Computed values

hexagonal aluminum nitride [P63mc, #186], I_1 stacking fault on (0001), 2% biaxial compressive strain in the plane by r2SCAN => excess volume per unit fault area, ΔV/A 0.023 Å, −eΔφ across the fault, going toward the cation face (φ = electrostatic potential) -0.230 eV
hexagonal silicon [P63/mmc, #194], I_1 stacking fault on (0001) by r2SCAN => excess volume per unit fault area, ΔV/A -0.027 Å
cubic gallium(III) nitride [F-43m, #216], (111) CTB, ortho-twin by r2SCAN => excess volume per unit fault area, ΔV/A -0.005 Å, −eΔφ across the fault, going toward the cation face (φ = electrostatic potential) 0.088 eV
cubic titanium mononitride [Fm-3m, #225], cation-plane coherent twin interface on (111) by r2SCAN (remark: rough) => excess volume per unit fault area, ΔV/A 0.09 Å
hexagonal cadmium sulphide [P63mc, #186], I_1 stacking fault on (0001), ε_⊥ = −3% (tension positive), energies as enthalpies at the resulting constant normal stress by r2SCAN => excess volume per unit fault area, ΔV/A 0.006 Å, −eΔφ across the fault, going toward the cation face (φ = electrostatic potential) -0.056 eV
the midpoint of the slip by 1/2[1-11] on (110) in a random bcc W0.75V0.25 alloy, without segregation by r2SCAN (remark: rough) => fault-normal dilatation 0.18 Å
cubic zinc telluride [F-43m, #216], (111) CTB, rotation twin, n = 10×10²⁰ cm⁻³ by r2SCAN => excess volume per unit fault area, ΔV/A -0.019 Å
InAs [F-43m], antiphase boundary on (110), after sliding sideways from the ideal structure, under 3% compressive strain along the plane's normal, counting the work against that constant stress by r2SCAN => excess volume per unit fault area, ΔV/A 0.032 Å
cubic IrAl intermetallic [Pm-3m, #221], APB on (110), R = 1/2[1-11], after in-plane translation from the ideal configuration, in-plane biaxial strain ε = +2% by r2SCAN (remark: rough) => excess volume per unit fault area, ΔV/A 0.21 Å
ZnS [P63mc], inversion domain boundary of the type IDB* on (10-10), after sliding sideways from the ideal structure by r2SCAN => excess volume per unit fault area, ΔV/A 0.074 Å
hexagonal rhenium [P63/mmc, #194], T2 (I3) stacking fault on (0001) by r2SCAN (remark: rough) => excess volume per unit fault area, ΔV/A -0.01 Å
GaP [F-43m], antiphase boundary on (110), after sliding sideways from the ideal structure, with 2×10²⁰ free holes per cm³ by r2SCAN => excess volume per unit fault area, ΔV/A 0.01 Å
cubic molybdenum [Im-3m, #229], (112) CTB, ε_⊥ = −3% (tension positive), energies as enthalpies at the resulting constant normal stress by r2SCAN (remark: rough) => excess volume per unit fault area, ΔV/A 0.07 Å
deformation-type (intrinsic) stacking fault on (111) in a random fcc Ag0.833Al0.167 alloy, no segregation by r2SCAN (remark: rough) => fault-normal dilatation 0.00 Å
cubic silicon carbide [F-43m, #216], (111) CTB, rotation twin, n = 2×10²⁰ cm⁻³ by r2SCAN => excess volume per unit fault area, ΔV/A 0.008 Å
Ti [P63/mmc], I1 stacking fault on (0001), under 2% tensile biaxial strain in the plane by r2SCAN (remark: rough) => excess volume per unit fault area, ΔV/A 0.06 Å